First-principles data

| Crystal | Symmetry | System | Theory | Result |
|---|---|---|---|---|
| YCo₃Ni₂ | P6/mmm, No. 191 | - | r2SCAN | largest atomic magnetic moment 1.87 μB; volume magnetization μ_0M 0.82 T; magnitude of the spin polarisation of the Fermi-level density of states 68 %; lowest energy among non-FM spin configurations, referenced to FM 26 meV per magnetic atom |
| Hg₄Be₃SnTe₈ | P4̄, No. 81 | (111) slab | r2SCAN+rVV10 | surface energy γ 0.23 J/m2 |